Computed values

| Formula | Symmetry | Method | Result | measured |
|---|---|---|---|---|
| ordered Sc₂Te₀.₅S₂.₅ | C2, monoclinic | r²SCAN | mass density 3.43 g/cm³; E_hull (compound itself excluded from the hull) 79 meV atom⁻¹; E_coh per atom 5.31 eV atom⁻¹ | - |
| GdScS3 | Pnma | r²SCAN | mass density 4.59 g/cm³; E_hull (compound itself excluded from the hull) -3 meV atom⁻¹; E_coh per atom 5.67 eV atom⁻¹ | - |
| CsHf₈Ti₁₆C₁₆S₁₂ | P-6m2, hexagonal | r²SCAN | mass density 5.93 g/cm³; E_hull (compound itself excluded from the hull) 83 meV atom⁻¹; E_coh per atom 6.62 eV atom⁻¹; total DOS at the Fermi energy 0.42 per eV per atom | - |
| Ni | Fm-3m | r²SCAN | mass density 9.27 g/cm³; E_hull (compound itself excluded from the hull) 0 meV atom⁻¹; E_coh per atom 4.65 eV atom⁻¹; total DOS at the Fermi energy 1.18 per eV per atom | density = 8.9 g/cm³ (cubic, 293 K), cohesive energy = 102.8 kcal/mol (298 K) |
| Tl₂NbSe₂ | R3m, rhombohedral | r2SCAN+rVV10 | mass density 9.03 g/cm³; E_coh per atom 4.02 eV atom⁻¹; total DOS at the Fermi energy 0.443 per eV per atom | - |
| Y₃AuO₆ | C2/m, monoclinic | r²SCAN | mass density 6.48 g/cm³; E_hull (compound itself excluded from the hull) 13 meV atom⁻¹; E_coh per atom 6.27 eV atom⁻¹ | - |
| Ta₃W₃Re₂C₅N₃ | Pmm2, orthorhombic | r²SCAN | mass density 15.61 g/cm³; E_hull (compound itself excluded from the hull) 77 meV atom⁻¹; E_coh per atom 7.72 eV atom⁻¹; total DOS at the Fermi energy 0.21 per eV per atom | - |
| ordered WTeSe₀.₅S₀.₅ | P2₁/c, monoclinic | r2SCAN+rVV10 | mass density 8.98 g/cm³; E_hull (compound itself excluded from the hull) 32 meV atom⁻¹; E_coh per atom 5.00 eV atom⁻¹ | - |
| CeTi₄C₂O₄ | P2/m, monoclinic | r²SCAN | mass density 5.36 g/cm³; E_coh per atom 6.90 eV atom⁻¹; total DOS at the Fermi energy 0.43 per eV per atom | - |
| Fe₃(AsO₃)(AsO₄)₂ | P1, triclinic | r2SCAN+U | mass density 3.68 g/cm³ | - |
| Cd2Cr3IrS8 | P4332 | r²SCAN | mass density 5.09 g/cm³; E_hull (compound itself excluded from the hull) 12 meV atom⁻¹; E_coh per atom 4.00 eV atom⁻¹ | - |
| Re₃MnIr₄ | Pmm2, orthorhombic | r²SCAN | mass density 20.36 g/cm³; E_hull (compound itself excluded from the hull) 72 meV atom⁻¹; E_coh per atom 7.08 eV atom⁻¹; total DOS at the Fermi energy 0.64 per eV per atom | - |
| CsV₄O₁₀ | C2/m, monoclinic | r²SCAN | mass density 3.83 g/cm³; E_hull (compound itself excluded from the hull) 10 meV atom⁻¹; E_coh per atom 5.74 eV atom⁻¹; total DOS at the Fermi energy 0.15 per eV per atom | - |
| Cs20IrAs3S16F8 | Cm | r²SCAN | mass density 3.55 g/cm³; E_hull (compound itself excluded from the hull) 76 meV atom⁻¹; E_coh per atom 3.33 eV atom⁻¹ | - |
| PbSeO4 | I41/amd | r2SCAN+rVV10 | mass density 6.15 g/cm³; E_hull (compound itself excluded from the hull) 49 meV atom⁻¹; E_coh per atom 3.91 eV atom⁻¹ | PbSeO4 (P21/c): density = 6.37 g/cm³ (293 K) |
| Ba₂LuSi₂O₆F₃ | P4/mmm, tetragonal | r²SCAN | mass density 4.46 g/cm³; E_hull (compound itself excluded from the hull) 110 meV atom⁻¹; E_coh per atom 6.16 eV atom⁻¹ | - |
| Sr₂Pd₂Sb | Immm, orthorhombic | r²SCAN | mass density 6.73 g/cm³; E_hull (compound itself excluded from the hull) 46 meV atom⁻¹; E_coh per atom 3.75 eV atom⁻¹; total DOS at the Fermi energy 0.36 per eV per atom | - |
| PbMg₃₈O₃₉ | I4/m, tetragonal | r²SCAN | mass density 3.94 g/cm³; E_hull (compound itself excluded from the hull) 51 meV atom⁻¹; E_coh per atom 5.18 eV atom⁻¹ | - |
| Sr₂BiScO₆ | P2₁/c, monoclinic | r2SCAN+rVV10 | mass density 6.36 g/cm³; E_hull (compound itself excluded from the hull) -61 meV atom⁻¹; E_coh per atom 5.50 eV atom⁻¹ | - |
| Gd8RhTa7O30(O2) | C2 | r²SCAN | mass density 8.60 g/cm³; E_hull (compound itself excluded from the hull) 76 meV atom⁻¹; E_coh per atom 7.09 eV atom⁻¹ | - |
| Th₅Ag₂Sb | I4/mcm, tetragonal | r2SCAN+rVV10 | mass density 10.95 g/cm³; E_hull (compound itself excluded from the hull) 113 meV atom⁻¹; E_coh per atom 5.33 eV atom⁻¹; total DOS at the Fermi energy 1.15 per eV per atom | - |
| CsSiF5 | R3m | r2SCAN+rVV10 | mass density 3.17 g/cm³; E_hull (compound itself excluded from the hull) 40 meV atom⁻¹; E_coh per atom 4.84 eV atom⁻¹ | - |
| Zr₁₈O₄N₁₇ | C2/m, monoclinic | r²SCAN | mass density 6.79 g/cm³; E_hull (compound itself excluded from the hull) 74 meV atom⁻¹; E_coh per atom 7.14 eV atom⁻¹; total DOS at the Fermi energy 0.29 per eV per atom | - |
| SbB3O6 | P213 | r²SCAN | mass density 1.04 g/cm³; E_hull (compound itself excluded from the hull) 61 meV atom⁻¹; E_coh per atom 6.04 eV atom⁻¹ | - |
| Pt2In3 | P-3m1 | r²SCAN | mass density 12.08 g/cm³; E_coh per atom 4.28 eV atom⁻¹; total DOS at the Fermi energy 0.34 per eV per atom | - |
| KSc₅Ir₄Au₂ | P4/mmm, tetragonal | r²SCAN | mass density 10.66 g/cm³; E_coh per atom 5.62 eV atom⁻¹; total DOS at the Fermi energy 0.254 per eV per atom | - |
| ordered Hf₀.₅Ti₀.₅V₂MoO₁₀ | P1, triclinic | r²SCAN | mass density 3.52 g/cm³; E_hull (compound itself excluded from the hull) 15 meV atom⁻¹; E_coh per atom 6.09 eV atom⁻¹ | - |
| Hf₂BO | R-3m, rhombohedral | r²SCAN | mass density 12.32 g/cm³; E_hull (compound itself excluded from the hull) 125 meV atom⁻¹; E_coh per atom 7.16 eV atom⁻¹; total DOS at the Fermi energy 0.28 per eV per atom | - |
| W₃Ni₄Pt₂ | P2₁/m, monoclinic | r²SCAN | mass density 16.37 g/cm³; E_hull (compound itself excluded from the hull) 61 meV atom⁻¹; E_coh per atom 6.10 eV atom⁻¹; total DOS at the Fermi energy 0.70 per eV per atom | - |
| LaRuAl | Pnma, orthorhombic | r²SCAN | mass density 7.16 g/cm³; E_hull (compound itself excluded from the hull) 67 meV atom⁻¹; E_coh per atom 5.11 eV atom⁻¹; total DOS at the Fermi energy 0.56 per eV per atom | - |
| ordered Cu₂Te₂.₅Se₀.₅ | Pmmn, orthorhombic | r2SCAN+rVV10 | mass density 6.85 g/cm³; E_hull (compound itself excluded from the hull) 71 meV atom⁻¹; E_coh per atom 3.18 eV atom⁻¹; total DOS at the Fermi energy 0.56 per eV per atom | - |
| Mn₃MoN₄ | P6₃/mmc, hexagonal | r²SCAN | mass density 6.84 g/cm³; E_hull (compound itself excluded from the hull) 7 meV atom⁻¹; E_coh per atom 4.92 eV atom⁻¹; total DOS at the Fermi energy 0.12 per eV per atom | - |